Calculated properties

VNb2S6 (Cm, monoclinic)
functional: r2SCAN+D3(BJ)
mass per unit volume: 4.167 g/cm3
mean nearest-neighbor separation: 2.420 Å
lattice parameter along the a axis: 5.706 Å
b: 9.881 Å
c-axis length: 6.356 Å
lattice angle β of the conventional cell: 107.4 deg